HSE gives AsBiP4Y6 in C2/m (uniaxially strained by +1.6% along [001], zero transverse strain) a density of states within about 0.4 eV of the Fermi level of 0.078 states/eV per atom. HSE predicts that TiO in F-43m has a calculated band gap of 0.00 eV. PET-OMAD-S (machine-learned potential) gives CaIn8Y3 in R3m a shear modulus (Hill average) of 32.07 GPa, a Young's modulus (Hill average) of 81.38 GPa, an elastic constant C11 of 100.9 GPa, an elastic constant C12 of 37.16 GPa, an elastic constant C13 of 37.93 GPa and an elastic constant C33 of 100.3 GPa. GGA-PBEsol predicts that AsFe4La2N2P in Amm2 (spin-restricted) has a density of states within about 0.4 eV of the Fermi level of 0.759 states/eV per atom and an energy relative to the ferromagnetic start of 0.12 meV per Fe atom.